First-principles data

r2SCAN run on La4Sc in #139 finished: ρλ along the worst axis = 32.3 ×10⁻¹⁶ Ω m², current spin polarisation P = 15 %
r2SCAN run on Nb8PdGe2Sb4 in #121, Sb-121 Mossbauer data finished: isomer shift (IS) at the Sb site relative to InSb = 2.43 mm/s, Sb quadrupole interaction eQV_zz = -2.53 mm/s, antimony electric field gradient (Vzz) = 5.76 ×10²¹ V/m², Sb quadrupolar asymmetry parameter ηQ = 0.36